Computed values

H-terminated Si(001)-(2×1) under +1.5% in-plane strain, neutral N atom on Si's site, 2.44 nm² surface cell; RPBE//r2SCAN+rVV10 (remark: r2SCAN+rVV10 missed its lab check; includes a rearrangement of the surface; the dopant has lost some of that site's bonds); layer-9-to-layer-2 segregation energy, negative values favour segregation: -0.90 eV